Simulation summary

- Al6As5P (space group Cm): GGA-PBEsol Vickers hardness (empirical model) 6.100 GPa, isotropic aggregate VP 6.066 km/s, polycrystalline shear wave velocity 3.401 km/s, Debye temperature (elastic) 399.3 K